Calculated properties

When the As_Ga–Be_Ga pair in ZB gallium(III) arsenide (charge 0, spin 1/2, about Cs symmetry, nucleus: Ga with 4 As at 2.45 to 2.46 Å, 6.13 Å from the atom with the most spin) is calculated with DD-PBE0 on HSE06 geometries, the local spin population from Voronoi analysis is 0.008 electrons.

When Bi on the Al site in AlIn3As4 (P-43m) (an ordered alloy) is calculated with HSE06, the zero-phonon transition energy for hole capture by the q = 0 defect is 0.70 eV, the Franck–Condon relaxation energy on hole trapping by the 0 charge state is 0.12 eV, the average phonon energy ⟨ħω⟩ for hole trapping at a defect of charge 0 is 22 meV, the HR factor S, lower limit (h⁺ capture, charge state 0) is 5.3, the classical energy barrier for hole capture by multiphonon emission at charge 0 is 0.69 eV and the luminescence peak if a centre of charge 0 captures a hole radiatively is 0.58 eV.

When N₂ adsorbate on NiAl(100), Al-terminated is calculated with optB88-vdW//rev-vdW-DF2 (remark: the same calculation in rev-vdW-DF2 missed its lab check on binding energies), the ΔG of adsorption at 200 °C and a pressure of 10 Pa, harmonic adsorbate model is 0.12 eV, the ΔG of adsorption at 300 °C and a pressure of 10 Pa, harmonic adsorbate model is 0.37 eV and the ΔG of adsorption at 400 °C and a pressure of 10 Pa, harmonic adsorbate model is 0.62 eV.

When the reaction Ge-Ge + HCl → Ge-Cl + H-Ge of one molecule with one Ge-Ge bond in GeSe with an amorphous structure (at one 2.6 Å bond picked for a low transition state, with the attacked Ge bonded to 3 Se and 1 Ge, and the leaving Ge to 2 Se and 1 Ge at angles of 92° and 93° to the bond) is calculated with r2SCAN+rVV10 (remark: a learned potential made the glass; the highest of 2 saddles; the attacked bond doesn't fully break), the zero-point energy correction to the transition-state energy relative to the free gas and the empty glass is -0.02 eV.

When the etch step PF3(g) → F (on 2 Hf) + PF2 (on 1 Hf and 1 O), with the surface's Hf-O parted (PF3 breaking its P-F bond) on bare m-HfO₂(001) surface (1.06 nm² cell) is calculated with HSE06-D3(BJ)//r2SCAN+rVV10 (remark: not checked against measurements; the surface is metastable, as it has a lower form), the activation energy from the adsorbed state is 0.05 eV, the TS energy relative to separated reactants is -0.71 eV, the activation barrier in the reverse direction is 2.51 eV and the max_(i<j) (Ej − Ei) along the reaction path is 0.05 eV.

When interstitial In (Inᵢ) diffusion in cubic scandia (path: the lowest for long-range travel, charge +1) is calculated with r²SCAN (remark: a rival form or path lies close; not checked against measurements), the migration volume (positive if pressure raises the barrier) is 9.3 Å^3, the strain derivative of the migration barrier for biaxial strain in the (001) plane (tensile positive), minimum over orientations is -124 meV/%, the strain derivative of the migration barrier for biaxial strain in the (001) plane (tensile positive), maximum over orientations is -109 meV/%, the minimum strain derivative of the migration barrier over orientations, uniaxial stress along [110] (tensile strain positive) is -90 meV/% and the maximum strain derivative of the migration barrier over orientations, uniaxial stress along [110] (tensile strain positive) is -4 meV/%.

When gas-phase abstraction from SiF₄ by SiCl₃ to form SiF₃ and SiCl₃F is calculated with transition-state theory with Eckart tunneling on ωB97M-V//ωB97X-D3(BJ), the log10 of the bimolecular rate constant in cm³/(molecule·s) at 100 °C (high-pressure limit) is -31.9, the log10 of the bimolecular rate constant in cm³/(molecule·s) at 200 °C (high-pressure limit) is -28.1, the log10 of the bimolecular rate constant in cm³/(molecule·s) at 300 °C (high-pressure limit) is -25.6 and the log10 of the bimolecular rate constant in cm³/(molecule·s) at 400 °C (high-pressure limit) is -23.8.

We ran PBEsol on the band of the bend of SiH bonded to Ge and two Si (2 modes per cell) beside the reacting site before the step Si2H6(g) → Si2H5* + H* (at two bonded surface atoms (bare Ge and bare Ge)) on otherwise H-terminated Si(110) (1.3 nm² cell) (remark: not checked against measurements; rough, from few k-points) and found that its integrated IR absorption intensity per cell, summed over both in-plane polarisations is 510 km/mol.

We ran r2SCAN+rVV10 on Pb-doped CaTiO₃ perovskite (1 Pb replacing Ca per 8 f.u.) (stress-free, space group Pm, pseudocubic axes a ≤ b ≤ c) (remark: not checked against measurements) and found that its a is 3.820 Å, its unit-cell dimension b is 3.828 Å, its unit cell parameter c is 3.836 Å and its V per formula unit is 56.08 Å^3.

When a single silver adatom at the B-type step edge, with its triangular microfacet, on iridium (111) is calculated with transition-state theory on PBEsol with r2SCAN+rVV10's prefactor (remark: the same calculation in r2SCAN+rVV10 missed its lab check on barriers), the hop-over (roll-over) step-descent rate per path at 25 °C is 1.6e+06 s⁻¹, the hop-over (roll-over) step-descent rate per path at 100 °C is 2.5e+07 s⁻¹, the hop-over (roll-over) step-descent rate per path at 250 °C is 5.8e+08 s⁻¹ and the hop-over (roll-over) step-descent rate per path at 400 °C is 3.3e+09 s⁻¹.

We ran ωB97X-D3(BJ) on the product complex for the gas-phase protonolysis reaction RhClI₂ + HI → RhI₃ + HCl (singlet) and found that its r_Rh–Cl (bond cleaved in the reaction) is 2.52 Å, its Mayer bond index of the Rh-Cl bond that the reaction cleaves is 0.39, its r_H–I (bond cleaved in the reaction) is 2.79 Å, its Mayer bond index of the H-I bond that the reaction cleaves is 0.05, its r_Rh–I (bond formed during the reaction) is 2.48 Å and its Mayer bond order of the Rh–I bond formed in the reaction is 1.11.

When an O atom (bonded to 1 In and 2 Ga; to 2 In and 1 Ga without the defect; 1.89 Å from the defect) at an O vacancy (charge 0; the missing O was bonded to 3 Ga; nearest metals Ga at 1.5 Å, Ga at 1.6 Å, Ga at 2.6 Å, In at 3.1 Å and Ga at 3.4 Å) in In-Ga-O in the amorphous phase (In:Ga at. ratio 1:2) is calculated with HSE06 on r2SCAN geometries (remark: such values missed their lab check; a learned potential made the glass), the oxygen-17 quadrupolar coupling C_Q is 5.66 MHz.

We ran DD-PBE0 on HSE06 geometries on the Ge_Ga–Li_Ga pair in wurtzite gallium(III) nitride (charge 0, spin 1/2, about Cs symmetry, nucleus: N with 4 Ga at 1.95 Å, 2.99 Å from the atom with the most spin) and found that its isotropic hyperfine parameter A_iso of ¹⁴N is 3.52 MHz, its ¹⁴N dipolar HFCC A_dip (A∥ = A_iso + 2A_dip) is 2.73 MHz, its ¹⁴N nuclear quadrupole coupling constant is 0.31 MHz and its local spin population from Voronoi analysis is 0.048 electrons.

When the band of the Hf-N stretch of N bonded to two C and Hf (mixed with the rock of CH3 bonded to C; 2 modes per cell) at the reacting site after the step Si-H* + Hf(NEtMe)4 → Si-Hf(NEtMe)3* + HNEtMe on H-saturated Si₀.₅Ge₀.₅(100)-(2×1) with one H per dimerized surface atom (1.2 nm² cell) is calculated with PBEsol (remark: not checked against measurements; one random arrangement of the alloy; the product may have lower forms), the infrared intensity per cell for polarization perpendicular to the surface is 1.6 km/mol.

When an O atom (neighbours Ga at 1.86 Å (which has 4 O), Ga at 1.88 Å (4 O), Zn at 2.04 Å (4 O); 3.5 Å from the defect) at an O vacancy (charge 0; the missing O was bonded to 2 Ga and 1 Zn; nearest metals Ga at 1.2 Å, Ga at 1.7 Å, Zn at 2.7 Å, Ga at 3.1 Å and Zn at 3.3 Å) in amorphous Ga-Zn oxide (Ga:Zn = 1:1) is calculated with LAK with a full core hole on r2SCAN geometries (remark: such values missed their lab check; a learned potential made the glass), the O K-edge onset energy relative to that of the same atom in the defect-free cell is -0.64 eV and the ΔE_centroid (O K-edge XAS, relative to the same atom without the defect) is -0.04 eV.

When the gas-phase dissociation RuH(iPr-amd)(CO)2 → Ru(iPr-amd)(CO)2 + H (iPr-amd: N,N'-diisopropylacetamidinato) is calculated with PBE0-D3(BJ)//ωB97X-D3(BJ) (remark: not checked against measurements), the BDE at 0 K is 2.70 eV.

When HI adsorbed on Ru(0001) precovered with 6.9 Cl per nm² (1.02 nm² cell) is calculated with r2SCAN+rVV10//rev-vdW-DF2 (remark: the same calculation in rev-vdW-DF2 missed its lab check on clean surfaces; an adsorbed state may be short-lived), the coverage-induced change in adsorption energy from the clean surface (positive if weaker) is 0.49 eV.

When the fourth transition state in the aqueous cleavage of the Si-O bond of Si(CF3)(OH)2-OSiH3 (a cluster model of a low-k film or a silane's monolayer) by water (3 further explicit waters, in pure water, associative path; at this point: Si-O breaks) is calculated with B3LYP-D4/C-PCM, the Si–O(leaving group) distance is 2.305 Å and the magnitude of the imaginary wavenumber is 129 cm⁻¹.

When an In monomer on Mo(211) is calculated with transition-state theory on PBEsol with r2SCAN+rVV10's prefactor (remark: the same calculation in r2SCAN+rVV10 missed its lab check on barriers), the surface-diffusion hop rate per path, lowest-barrier direction, 25 °C is 4.2e+07 s⁻¹, the surface-diffusion hop rate per path, lowest-barrier direction, 100 °C is 3.6e+08 s⁻¹, the surface-diffusion hop rate per path, lowest-barrier direction, 250 °C is 4.1e+09 s⁻¹ and the surface-diffusion hop rate per path, lowest-barrier direction, 400 °C is 1.6e+10 s⁻¹.

When an O atom (bonded to 1 H at 0.98 Å and 1 Ge at 1.76 Å with an angle of 113°; bonded to the added H; 4.6 Å into the amorphous GeO2 from the interface) at interstitial H (charge 0; spin moment 1 μB; 3.7 Å into the amorphous GeO2 from the interface) in a stack of GeO₂ on (001) germanium is calculated with HSE06 ΔSCF (remark: atoms' shifts narrowly missed their lab check; one small model of the interface; the mean of any spin-split line; the H stays a proton, with its electrons on the stack's own atoms), the ΔBE (O 1s, same atom, with defect minus without) is 0.60 eV.

We ran r2SCAN+rVV10 on the reaction Al-N-H* + SiH2I2 → Al-N-SiH2I* + HI (next cycle's ligand exchange; following N-H* + AlMe3 → N-AlMe2* + CH4 and then N-AlMe2* + NH3 → N-AlMe(NH2)* + CH4 and then N-AlMe(NH2)* + NH3 → N-Al(NH2)2* + CH4; the grafted Al is bonded to one N and two NH2 of the surface) on NH₂/NH-terminated β-Si₃N₄(0001) (6.0 and 6.0 nm⁻², respectively) (1.50 nm² cell) and found that its calculated E_LUMO − E_HOMO of the thin slab before the step (surface states counted) is 3.64 eV and its calculated HOMO–LUMO gap of the thin slab after reaction (including surface states, any gaseous by-product removed) is 3.89 eV.

We ran DD-PBE0 on HSE06 geometries on the Al_Si–B_C pair in 4H-silicon carbide (#186) (4H polytype, charge +1, spin 1/2, on the hexagonal site of Si and the quasi-cubic site of C, about Cs symmetry, nucleus: Al with 3 C at 1.93 Å and 1 B at 2.38 Å, part of the defect, 2.38 Å from the atom with the most spin) (remark: this charge is never the stable one; probably depends on the cell's size; the isotropic part lacks core polarization) and found that its ²⁷Al Fermi contact coupling A_iso is -9.09 MHz and its ²⁷Al anisotropic hyperfine constant b (A∥ = a + 2b) is 0.87 MHz.

When the vapor-phase ligand metathesis of RuH₂Cl₂ with SiH₄ giving RuH₃Cl and SiH₃Cl is calculated with PBE0-D3(BJ) on a saddle from the learned potential OrbMol-v2 (remark: not checked against measurements; DFT didn't confirm this saddle), the transition-state energy without ZPE or thermal corrections vs. the free reactants (singlet route, step 1 of 2) is 32.6 kJ/mol and the relative electronic energy of the TS, triplet path, referenced to infinitely separated reactants is 92.1 kJ/mol.

When the N_O–Vac_O pair in tetragonal germania (charge 0, spin 1/2, about C2v symmetry, nucleus: Ge with 1 N at 1.80 Å and 4 O at 1.82 to 1.93 Å, 3.65 Å from the atom with the most spin, mean of 2 alike) is calculated with DD-PBE0 on HSE06 geometries (remark: this charge is never the stable one), the ⁷³Ge quadrupolar coupling constant is 65.0 MHz and the local spin population from Voronoi analysis is 0.143 electrons.